Calculated properties

At the r2SCAN+rVV10 level, GaN(10-10) with OH singly capping each uppermost Ga and H singly capping each uppermost N, at an adsorbed HCl loading of 2.0 per nm² (surface unit cell of 0.99 nm²) (remark: from a provisional projection) shows a mean Cl-Ga ICOHP (added Cl bonded to 1 Ga) of -6.70 eV and a mean Cl-Ga bond order ICOBI (added Cl bonded to 1 Ga) of 0.83.